Simulation summary

Compound, System, Method, Remark, Result
a-HfO2 with a surface OH coverage of 6.7 per nm², "(cyclopentadienyl)trimethoxohafnium adsorbed on a full inhibitor layer of acetic acid (bound by AcOH + OH* → C2H3O2* + H2O; 6.7 per nm²), less one molecule per cell,, 1.19 nm² cell", transition-state theory on optB88-vdW//r2SCAN+rVV10, not checked against measurements; one patch of a glass that a learned potential made; with estimated vibrations, activation energy for molecular desorption from the Arrhenius equation at 250 °C 0.86 eV; log10 of the molecular desorption rate constant in s⁻¹ at 150 °C 8.1; log10 of the molecular desorption rate constant in s⁻¹ at 250 °C 10.1; log10 of the molecular desorption rate constant in s⁻¹ at 350 °C 11.4
clean (100)-oriented TiN surface, "ZrCl4 adsorbed on a full inhibitor layer of aniline (bound by aniline → C6H6N* + ½ H2; 4.5 per nm²), 1.78 nm² cell, gas at 10 Pa", transition-state theory on rev-vdW-DF2//r2SCAN+rVV10, not checked against measurements; with estimated vibrations, "log₁₀ of the equilibrium fractional surface coverage of the undissociated molecule at 250 °C, reactions excluded -12.0"
amorphous SiO2 with a surface F density of 4.1 nm⁻², "reaction F* + Hf(NEtMe)4 → NEtMe* + HfF(NEtMe)3 (Hf(NEtMe)4 = tetrakis(ethylmethylamido)hafnium), 1.45 nm² cell", ωB97M-V//r2SCAN+rVV10, not checked against measurements; one patch of a glass that a learned potential made; the slab has a lower form, "energy of the adsorbed products relative to the separated reactants -1.45 eV; ΔE_rxn (separated reactants → separated products) -0.73 eV; byproduct desorption energy, E_des 0.72 eV"
clean Cu(111), "reaction Hf(MeCp)2Me2 → C14H19Hf* + H* (by C-H scission; Hf(MeCp)2Me2 = dimethylbis(methylcyclopentadienyl)hafnium), 1.48 nm² cell", rev-vdW-DF2//r2SCAN+rVV10, r2SCAN+rVV10 missed its lab check on barriers, activation energy E_a referenced to the adsorbed state 1.38 eV; TS energy relative to separated reactants 0.54 eV
bare W(110), "tetrakis(dimethylamido)hafnium adsorbed on a full inhibitor layer of dichlorodimethylsilane (bound by SiMe2Cl2 → SiC2H6* + 2 Cl*; 2.0 per nm²), less one molecule per cell,, 1.48 nm² cell", r2SCAN+rVV10, not checked against measurements, "molecular E_ads, negative for exothermic adsorption -1.10 eV"
bare Ru(0001), "reaction Ru(acac)3 → Ru(acac)2* + acac* (Ru(acac)3 = tris(acetylacetonato)ruthenium) at a full inhibitor layer of (dimethylamino)trimethylsilane (bound by SiMe3(NMe2) → SiC5H14N* + ½ H2; 1.9 per nm²), less one molecule per cell,, 1.57 nm² cell, gas at 10 Pa", transition-state theory on optB88-vdW//r2SCAN+rVV10, not checked against measurements; with estimated vibrations, "E_a(from adsorbed state, 250 °C) in the Arrhenius rate law 0.41 eV; log10 k_fwd (k_fwd in s⁻¹, adsorbed reactant) at 250 °C 9.1; decadic logarithm of the reverse reaction rate constant, k in s⁻¹, at 250 °C -1.5; lg(r_f / s⁻¹) per site, reverse reaction excluded, T = 250 °C 1.6"
a-MoO3 with 4.1 OH/nm² (Mo native oxide model), "tricarbonyl(trimethylenemethane)ruthenium adsorbed on a full inhibitor layer of butanethiol (bound by BuSH + OH* → C4H9S* + H2O; 4.1 per nm²), less one molecule per cell,, 1.46 nm² cell, gas at 10 Pa", transition-state theory on HSE06-D3(BJ)//r2SCAN+rVV10, not checked against measurements; one patch of a glass that a learned potential made; with estimated vibrations, "log₁₀ of the equilibrium fractional surface coverage of the undissociated molecule at 250 °C, reactions excluded -7.6"